Calculated properties

According to HSE06 hybrid DFT, SrIn2Se4 (Pnma) has a calculated VBM–CBM gap of 1.31 eV.